Within HSE, HfNbSi2As2 (P4mm) is found to have a cell volume per atom of 16.7 A^3/atom.